Computed values

crystal  case  theory  remark  result
amorphous In-Zn oxide (In:Zn = 2:1)  O atom (bonded to 3 In and 1 Zn; 2.85 Å from the defect) at an O vacancy holding one H (charge +1; as H on metal; the missing O was bonded to 3 In and 1 Zn; nearest metals In at 2.0 Å, Zn at 2.2 Å, In at 2.2 Å, In at 2.7 Å and Zn at 3.3 Å)  DFT (r2SCAN)  such values missed their lab check; a learned potential made the glass  ¹⁷O quadrupole coupling constant (C_Q) -3.58 MHz; electric-field-gradient (EFG) asymmetry η 0.72
amorphous In-Ga oxide (In:Ga = 2:1)  O atom (bonded to 1 In and 2 Ga; 3.90 Å from the defect) at interstitial H (charge +1; as a hydroxyl; nearest metals In at 2.6 Å, In at 2.8 Å, In at 2.8 Å, Ga at 3.3 Å and In at 3.6 Å)  HSE06 on r²SCAN geometries  such values missed their lab check; a learned potential made the glass  ¹⁷O quadrupole coupling constant (C_Q) 2.53 MHz
amorphous Ga-Zn oxide (Ga:Zn = 5:1)  O atom (bonded to 3 Ga; 2.85 Å from the defect) at an O vacancy (charge 0; the missing O was bonded to 3 Ga; nearest metals Ga at 1.5 Å, Ga at 1.7 Å, Ga at 2.9 Å, Ga at 3.0 Å and Zn at 3.5 Å)  LAK on r²SCAN geometries  such values missed their lab check; a learned potential made the glass  ¹⁷O quadrupole coupling constant (C_Q) 4.75 MHz
a-In–Ga–Zn–O with cation ratio In:Ga:Zn = 2:3:1  O atom (bonded to 2 In, 1 Ga and 1 Zn; 3.39 Å from the defect) at interstitial H (charge -1; as H on metal; nearest metals Zn at 1.6 Å, Ga at 1.7 Å, Ga at 3.2 Å, Ga at 3.5 Å and Zn at 3.6 Å)  LAK on r²SCAN geometries  such values missed their lab check; a learned potential made the glass; usually not the lowest form at this charge  ¹⁷O quadrupole coupling constant (C_Q) 2.67 MHz
a-InGaZnO₄ (low density, 5.24 g/cc)  O atom (bonded to 1 In, 1 Ga and 2 Zn; 2.61 Å from the defect) at an O vacancy with one H 2.1 Å away (charge -1; as H on metal; the missing O was bonded to 2 Ga and 1 Zn; the metals nearest to the vacant site are Ga at 1.4 Å, Ga at 1.4 Å, Zn at 1.9 Å, Ga at 3.8 Å and In at 3.8 Å)  DFT (r2SCAN)  such values missed their lab check; a learned potential made the glass; metals trap two of the electrons, and in HSE06 such forms are almost never as stable as charge +1  ¹⁷O quadrupole coupling constant (C_Q) 2.44 MHz; electric-field-gradient (EFG) asymmetry η 0.29
a-In–Ga–Zn–O with cation ratio In:Ga:Zn = 1:4:1  O atom (bonded to 2 In and 2 Ga; 3.28 Å from the defect) at an O vacancy (charge 0; the missing O was bonded to 3 Ga; nearest metals Ga at 1.5 Å, Ga at 1.7 Å, Ga at 2.5 Å, Ga at 3.3 Å and Ga at 3.5 Å)  LAK on r²SCAN geometries  such values missed their lab check; a learned potential made the glass  ¹⁷O quadrupole coupling constant (C_Q) 3.19 MHz
a-InZnO (In:Zn = 1:2)  O atom (bonded to 2 In and 2 Zn; 3.04 Å from the defect) at an O vacancy with one H 2.9 Å away (charge -1; as H on metal; the missing O was bonded to 1 In and 3 Zn; the metals nearest to the vacant site are Zn at 1.5 Å, Zn at 1.6 Å, Zn at 1.9 Å, In at 2.7 Å and In at 2.9 Å)  HSE06 on r²SCAN geometries  such values missed their lab check; a learned potential made the glass; metals trap two of the electrons, and in HSE06 such forms are almost never as stable as charge +1  ¹⁷O quadrupole coupling constant (C_Q) -4.08 MHz
a-InGaO (In:Ga = 1:5)  O atom (bonded to 1 In and 3 Ga; 3.20 Å from the defect) at interstitial H (charge +1; as a hydroxyl; nearest metals Ga at 2.5 Å, In at 2.6 Å, Ga at 2.6 Å, Ga at 2.7 Å and In at 2.8 Å)  LAK on r²SCAN geometries  such values missed their lab check; a learned potential made the glass  ¹⁷O quadrupole coupling constant (C_Q) 4.99 MHz
a-InGaO (In:Ga = 1:2)  O atom (bonded to 1 In and 2 Ga; 3.87 Å from the defect) at interstitial H (charge -1; as a hydroxyl; nearest metals Ga at 2.5 Å, Ga at 2.6 Å, In at 2.8 Å, In at 3.0 Å and In at 3.1 Å)  DFT (r2SCAN)  such values missed their lab check; a learned potential made the glass; metals trap two of the electrons, and in HSE06 such forms are almost never as stable as charge +1; includes a lasting rearrangement of the glass  ¹⁷O quadrupole coupling constant (C_Q) 6.29 MHz; electric-field-gradient (EFG) asymmetry η 0.28
a-GaZnO (Ga:Zn = 1:2)  O atom (bonded to 1 Ga and 3 Zn at 1.84 to 2.09 Å) (the higher in coupling of 2 such), melt-quench model no. 5, without defects  LAK on r²SCAN geometries  such values missed their lab check; a learned potential made the glass  ¹⁷O quadrupole coupling constant (C_Q) -2.58 MHz
a-InZnO (In:Zn = 5:1)  O atom (bonded to 3 In and 1 Zn; 2.94 Å from the defect) at an O vacancy with one H 2.3 Å away (charge -1; as H on metal; the missing O was bonded to 1 In and 2 Zn; the metals nearest to the vacant site are Zn at 1.5 Å, Zn at 1.6 Å, In at 1.8 Å, In at 3.0 Å and In at 3.7 Å)  DFT (r2SCAN)  such values missed their lab check; a learned potential made the glass; it may ionize in a larger cell; metals trap two of the electrons, and in HSE06 such forms are almost never as stable as charge +1  ¹⁷O quadrupole coupling constant (C_Q) 1.99 MHz; electric-field-gradient (EFG) asymmetry η 0.54
a-InGaO (In:Ga = 3:1)  O atom (bonded to 3 In and 1 Ga at 1.98 to 2.48 Å), melt-quench model no. 7, without defects  r²SCAN with semicore states  such values missed their lab check; a learned potential made the glass  ¹⁷O quadrupole coupling constant (C_Q) -4.21 MHz
a-GaZnO (Ga:Zn = 1:1)  O atom (bonded to 2 Ga and 1 Zn at 1.83 to 2.00 Å), melt-quench model no. 7, without defects  r²SCAN with semicore states  such values missed their lab check; a learned potential made the glass; the sign means little, as η is near 1  ¹⁷O quadrupole coupling constant (C_Q) 4.13 MHz
a-GaZnO (Ga:Zn = 2:1)  O atom (bonded to 3 Ga at 1.86 to 1.89 Å), melt-quench model no. 7, without defects  r²SCAN with semicore states  such values missed their lab check; a learned potential made the glass  ¹⁷O quadrupole coupling constant (C_Q) 5.90 MHz
amorphous In-Ga-Zn oxide (In:Ga:Zn = 3:2:1)  O atom (bonded to 1 In, 1 Ga and 2 Zn at 1.86 to 2.44 Å), defect-free, quenched sample 7  r²SCAN with semicore states  such values missed their lab check; a learned potential made the glass  ¹⁷O quadrupole coupling constant (C_Q) -1.64 MHz
glassy Ga₂O₃  O atom (bonded to 3 Ga; 3.48 Å from the defect) at an O vacancy holding one H (charge +1; as H on metal; the missing O was bonded to 3 Ga; nearest metals Ga at 1.9 Å, Ga at 2.2 Å, Ga at 2.2 Å, Ga at 3.2 Å and Ga at 3.4 Å)  DFT (r2SCAN)  such values missed their lab check; a learned potential made the glass  ¹⁷O quadrupole coupling constant (C_Q) 6.14 MHz; electric-field-gradient (EFG) asymmetry η 0.55
amorphous In-Ga-Zn oxide (In:Ga:Zn = 10:1:1)  O atom (bonded to 4 In; 2.81 Å from the defect) at an O vacancy holding one H (charge +1; as H on metal; the missing O was bonded to 2 In and 1 Ga; nearest metals In at 1.8 Å, In at 2.2 Å, Ga at 2.8 Å, In at 3.2 Å and In at 3.6 Å)  LAK on r²SCAN geometries  such values missed their lab check; a learned potential made the glass  ¹⁷O quadrupole coupling constant (C_Q) 2.71 MHz
a-InGaO (In:Ga = 1:1)  O atom (bonded to 3 Ga; 2.87 Å from the defect) at interstitial H (charge -1; as a hydroxyl; nearest metals Ga at 2.5 Å, In at 2.5 Å, In at 2.7 Å, In at 2.7 Å and In at 2.8 Å)  LAK on r²SCAN geometries  such values missed their lab check; a learned potential made the glass; it may ionize in a larger cell; metals trap two of the electrons, and in HSE06 such forms are almost never as stable as charge +1; includes a lasting rearrangement of the glass  ¹⁷O quadrupole coupling constant (C_Q) 4.87 MHz